Computed values

At the hybrid DFT (HSE06) level, VNi5 (F-43m, cubic) shows a volume of 11 Å³/atom.

According to r2SCAN+rVV10, V5Ni (P2/m, monoclinic) has a volume of 13 Å³/atom.

According to DFT-PBEsol, SrZrSi2O7 (C2, monoclinic) (remark: without LO-TO splitting) has a top optical phonon of 954 cm-1.

According to B3LYP, γ-H4NBr (P4/nmm) (remark: doubtful: the step to a band edge, which was taken from another method's bands, may not hold here) has a calculated band gap of 5.9 eV.

According to DFT-PBEsol, NaBaAs (P-6m2, hexagonal) (remark: without LO-TO splitting) has a top optical phonon of 237 cm-1.

At the hybrid DFT (HSE06) level, In3Ga2P2Sb3 (R3m, rhombohedral) (uniaxial strain ∥ [0001]: +0.5%) shows a calculated band gap of 0.0 eV.

According to r2SCAN+D4, CaO2 (C2/c) (+3% uniaxial strain along [010], other dimensions held) has a calculated smallest direct gap of 3.723 eV.

According to DFT (LDA), TiNiCu2 (P4/nmm) has an energy of formation of -0.2 eV/atom.

According to PET-MAD-S 1.6 (machine-learned potential), rock-salt InAs (Fm-3m, cubic) (uniaxial strain ∥ [110]: -4.5%) has a lowest optical phonon at the zone centre (negative if imaginary) of 101.5 cm⁻¹.

According to DFT (r2SCAN), ZnCd3As4O14 (C2) has a volume of 13 Å³/atom.

According to DFT-PBEsol, Ir2RhAl3 (Cmmm) (-2% biaxial strain in the (001) plane) has a calculated band gap of 0.0 eV.

According to DFT-PBEsol, ordered Ga0.4Al0.6P (R3m, rhombohedral) (P = 1 GPa) has a static permittivity of 11.